Computed values

Calculations on LaCuAg3Si2 [Pm] with PET-OMAD-S (machine-learned potential) yield a LaAg4Si2–LaCu4Si2 mixing energy (Cmmm endmembers as reference) of 28.04 meV/atom.